We ran transition-state theory on rev-vdW-DF2//r2SCAN+rVV10 on the reaction C6H9* + H2O → hexyne + OH* at a full inhibitor layer of 3-hexyne (bound by hexyne → C6H9* + ½ H2; 2.7 per nm²) on bare Cu(111) surface (1.48 nm² supercell, gas pressure 10 Pa) (remark: r2SCAN+rVV10 missed its lab check on layers' densities and losses; a higher saddle may lie on the way) and found that its k$_B$ T² d ln k/dT for the reaction from the adsorbed state at 250 °C is 0.50 eV, its common logarithm of the forward reaction rate coefficient (per second, from the adsorbed state) at 250 °C is 5.8, its log10 k$_r$ (reverse reaction, k$_r$ in s⁻¹) at 250 °C is 4.2 and its lg of the reactive collision probability at the surface at 250 °C is -6.8.